CoVF8 in C2/c by r2SCAN+U -> magnetic moment 0.00 μB/atom